4H-SiC slab with a bare (11-20) face, S atom (bonded to H and C, and to Si of the surface) of intact adsorbed EtSH, θ = 0.93 nm⁻² / r2SCAN ΔSCF on r2SCAN+rVV10 geometries (remark: not checked against measurements; at best metastable, as a reacted form is lower) / ΔBE(S 2p3/2) vs. S bonded to H and C in EtSH(g) 0.56 eV / initial-state part of the S 2p3/2 shift (relative to S bonded to H and C in gaseous EtSH) 2.78 eV / final-state (screening) part of the S 2p3/2 shift (relative to S bonded to H and C in gaseous EtSH) -2.22 eV
rutile GeO2 in P42/mnm, Pd migration by the interstitial mechanism, path: the lowest for long-range travel along one line, charge 0 / DFT-HSE06 (remark: not checked against measurements) / Em 0.22 eV
the reaction HCOOH* → COOH* + H* on Ru(10-15) precovered with 5.9 C2H5 per nm², 1.35 nm² cell / r2SCAN+rVV10//rev-vdW-DF2 (remark: the same calculation in rev-vdW-DF2 missed its lab check on clean surfaces' barriers; the layer has a lower arrangement that the search missed; the search may have missed a lower arrangement of the layer; any barrier to entering the layer is left out) / transition-state energy relative to the gas-phase reactant -0.07 eV
gas-phase dissociation ZnCl(NMe2)⁺ → ZnCl + NMe2⁺ (rearranged) / ωB97M-V//ωB97X-D3(BJ) (remark: not checked against measurements) / 0 K dissociation energy 0.68 eV
wurtzite GaN, substitutional Mo impurity at the Ga site, charge +1, spin 1, about C3v symmetry, nucleus: N with 4 Ga at 1.93 to 1.96 Å, 4.49 Å from the atom with the most spin, mean of 6 alike / r2SCAN on HSE06 geometries / ¹⁴N NQCC -0.07 MHz / net unpaired spin inside the atomic Voronoi polyhedron 0.003 electrons
Ta3N5 (amorphous), reaction Ta-N + H2S → Ta-SH + H-N of one molecule with one Ta-N bond, at one 1.94 Å Ta–N bond chosen for a low-energy product, with the attacked Ta bonded to 5 N and the leaving N bonded to 3 Ta at 100° and 102° to the bond, in the product / r2SCAN+rVV10 (remark: a learned potential made the glass; other bonds change too; the molecule falls apart with no barrier; the attacked bond doesn't fully break) / q_Bader(attacked Ta) 2.61 e / AIM charge on the departing nitrogen atom -1.48 e / net Bader charge on the reacting molecule's S -0.57 e / transferred-H Bader charge 0.45 e
unbroken Si-O bond near the HfSiO4-on-Si(001) interface, 0.1 Å into the Si from interface 1, the upper (001) face of Si against HfSiO4, total charge 0, reaction: Si-O + H2 → Si-H + H-O / DFT-r2SCAN (remark: one path at one site in one model; not checked against measurements) / forward activation energy 2.14 eV / reverse activation energy 1.02 eV / reaction energy ΔEr (EFS − EIS) 1.13 eV
non-crystalline HfO2 on top of a single WS2 monolayer, S atom (bonded to 3 W at 2.37 to 2.38 Å; 3.2 Å from the defect's centre; 1.4 Å into the monolayer WS2 from the other interface) at an S vacancy (charge -1; spin moment 1 μB; 1.5 Å into the monolayer WS2 from the interface) in a stack / PBEsol ΔSCF on HSE06+D3(BJ) geometries (remark: atoms' shifts narrowly missed their lab check; one small model of the interface) / initial-state term of ΔEB(S 2p) relative to the same atom in the defect-free model -0.59 eV / ΔEB^final(S 2p), screening term only, vs. the same atom without the defect 0.09 eV
amorphous SiO2 with an amorphous Al2O3 overlayer, O atom (bonded to 3 Al at 1.74 to 1.95 Å; 2.7 Å from the defect's centre; 3.2 Å into the amorphous Al2O3 from the interface) at an O vacancy with added 2 H (charge 0; 0.8 Å into the amorphous Al2O3 from the interface) in a stack / HSE06 ΔSCF (remark: atoms' shifts narrowly missed their lab check; one small model of the interface) / O 1s core-electron binding energy shift (ΔCEBE), zeroed at the interior average of the amorphous Al2O3 film without the defect 0.19 eV
BiSbTe3 in P2/m, No. 10, substitutional P impurity at the Te site, ordered alloy, 2n, first shell of 1 Sb plus 2 Bi averaging 3.04 Å / r2SCAN+rVV10 with HSE06 band edges (remark: this method missed its lab check) / maximum stable charge state, q_max 0.00 e / lowest stable defect charge state -1 e
F⁻ attack on SiH(SiH3)(OH)–H (molecular model of silicon) in water with rupture of the Si–H bond, 3 additional explicit water molecules, 1 M etchant, associative mechanism / PBE0-D3(BJ)/SMD//B3LYP-D4 (remark: this method missed its lab check) / ΔG‡ at 25 °C (maximum rise in G from the reactants or any prior minimum) 76.4 kJ mol⁻¹ / lg(k/s⁻¹) per bond from Eyring theory at 25 °C and c(etchant) = 1 mol/L -0.6
zinc-blende AlSb, substitutional Cu impurity at the Al site / r2SCAN+rVV10 (remark: this charge state isn't settled) / Bader charge of the Cu atom in charge state 0 0.04 e
non-crystalline In–Ga–Zn oxide with [In]:[Ga]:[Zn] = 3:1:1, Zn atom (bonded to 3 O; to 4 O without the defect; 3.44 Å from the defect) at an O vacancy holding two H (charge +2; as one H on metal and a hydroxyl; the missing O was bonded to 2 In and 1 Ga; nearest metals Ga at 1.7 Å, In at 2.3 Å, In at 2.9 Å, In at 3.3 Å and Zn at 3.4 Å) / HSE06 on r2SCAN geometries (remark: such values missed their lab check; a learned potential made the glass; includes a lasting rearrangement of the glass) / electric quadrupole interaction constant C_Q(⁶⁷Zn) 46.8 MHz
near-interface O vacancy in HfO2/SiO2/strained Si0.5Ge0.5(001) (in-plane lattice constant of Si), 0.7 Å into the amorphous SiO2 from interface 1, the upper (001) face of Si0.5Ge0.5 against SiO2, total charge 0, reaction: Si-Si + H2O → Si-OH + H-Si / HISS (remark: one path at one site in one model; not checked against measurements) / ΔEIS vs. neutral site + H2O(g) -0.02 eV / transition-state energy, ETS, with the bare neutral site and H2O in the gas phase as the energy zero 0.93 eV / energy change from the isolated neutral site and gaseous H2O to the final state -1.45 eV
bare Ir(111), band of the antisymmetric Ge-H stretch of GeH3 bonded to Ir (one mode per cell) at the reacting site after the step GeH4 → GeH3* + H*, 1.0 nm² cell / rev-vdW-DF2 (remark: not checked against measurements; the product may have lower forms) / surface-normal component of the infrared intensity per cell 0.0 km/mol
amorphous indium gallium oxide with an atomic In:Ga ratio of 3:1, Ga atom (neighbours O at 1.89, 1.91, 1.94 and 2.05 Å; H at 1.65 Å; nearest metal In at 3.15 Å; 1.65 Å from the defect) at an O vacancy holding two H (charge 0; as two H on metals; the missing O was bonded to 3 In and 1 Ga; nearest metals Ga at 2.1 Å, In at 2.2 Å, In at 2.2 Å, In at 2.3 Å and In at 3.6 Å) / HSE06 on r2SCAN geometries (remark: such values missed their lab check; a learned potential made the glass) / C_Q(⁷¹Ga) -18.2 MHz / asymmetry parameter of the nuclear quadrupole interaction 0.81
theta-Al2O3, substitutional F impurity at the O site, O site type: 3 × Al at mean 1.79 Å, spin polarization 0 μB at q = +1 and 1 μB at q = 0, metastable minimum used for q = +1 / HISS (remark: one charge is never the lowest (negative U)) / ΔQ (+1/0) 3.06 amu^½ Å / ΔR_max between charge states +1 and 0 0.46 angstrom
gas-phase reaction of (η5-C5H5)Ni(NO) with HCOOH to form Ni(HCOO)(NO) and C5H6 / ωB97X-D3(BJ) / distance between the newly bonded H and C atoms in the second product 1.11 angstrom / BO_Mayer(H–C) of the new bond in product 2 0.92
diffusion of the pair of substitutional Mg and a vacancy on Si sites along the (211) twin boundary in C11b MoSi2 / DFT-r2SCAN (remark: not checked against measurements) / diffusion barrier along [1-20] 2.05 eV / diffusion barrier along [21-5] 2.05 eV / lowest activation energy for migration along the boundary minus that in the bulk 1.19 eV
gold interstitial in amorphous Si3N4, averaged over the lowest-energy site in each cell / r2SCAN+rVV10 on r2SCAN geometries (remark: not checked against measurements; a learned potential made the glass; charge or spin leaves the guest in some cells; the guest binds to a flaw of the glass in some cells; inside a band) / charge-state transition level (3+/2+) referenced to the VBM -0.61 eV
antiferrodistortive SrTiO3, substitutional Os impurity at the Ti site, charge -1, spin 1/2, about C4h symmetry / DD-PBE0 on HSE06 geometries (remark: some of the distortion may be the host's own) / spin population summed over all O atoms 0.30 electrons / spin population summed over all Os atoms 0.75 electrons / spin population summed over all Sr atoms 0.00 electrons / spin population summed over all Ti atoms -0.04 electrons
regular N atom near the interface of nitrided SiO2 on the polar faces of 4H-SiC, 1.2 Å into the amorphous SiO2 from interface 1, the Si face, (0001), of 4H-SiC against nitrided SiO2, total charge +1, reaction: H in a bond of the channel → H on the interface's N / r2SCAN + harmonic transition-state theory (remark: one path at one site in one model; only H's modes are counted; no tunnelling; not checked against measurements) / deuterium kinetic isotope effect (kH/kD) on the forward rate constant at 125 °C 2.9 / deuterium kinetic isotope effect (kH/kD) on the forward rate constant at 400 °C 2.0 / hydrogen/deuterium rate ratio of the back reaction at 125 °C 4.6 / hydrogen/deuterium rate ratio of the back reaction at 400 °C 2.5
monoclinic ZrO2 in P2_1/c, No. 14, substitutional Ca impurity at the Zr site neighboring a substitutional Si impurity at the Zr site, charge -2, C1 symmetry, local vibrational mode: the 2nd highest of 3 / PBEsol at r2SCAN's lattice (remark: its lab check passed, but had no case like this) / harmonic wavenumber 842 cm^-1
protolytic elimination of CH4 from SiH(CH3)3 + CH3CH2OH to form SiH(CH3)2(OCH2CH3) in the gas phase / ωB97X-D3(BJ) / reacting Si-C bond length in reactant 1 1.87 angstrom / Mayer bond order of the first reactant's reacting silicon–carbon bond 1.11 / Hirshfeld partial charge on the Si atom of the first reactant 0.36 e / R_H–O (reacting bond in reactant 2) 0.96 angstrom / Mayer bond index for the H-O bond that reacts in the second reactant 0.98